## VNiAs2 (#31)
LDA (VWN) results
density of states within about 0.2 eV of the Fermi level: 0.923 states/eV per atom
largest spin moment on one atom: 0.001 μB

## CoFeLa2O6 (#2)
PBEsol results
net magnetic moment: 0.50 μB/atom

## Sn4S3SeTe4 (P3m1), +1.8% shear strain between [11-20] and [1-100]
revPBE+D3(BJ) results
remark: doubtful: the average over energy may be far from the value at the Fermi level itself, and can even change the other way
density of states within about 0.4 eV of the Fermi level: 0.392 states/eV per atom

## cubic WO3, under biaxial strain of +2.4% in the (001) plane, other dimensions fixed
HSE06@PBE results
computed smallest direct gap: 3.046 eV
experiment: unstrained WO3 (P21/c): smallest direct gap = 3.5 eV (direct optical gap, photoelectrochemical)